Computed values

Q: What does HISS give for Ru3Ta2Y (P4/mmm, No. 123)?
A: The volume is 17.1 Å³/atom.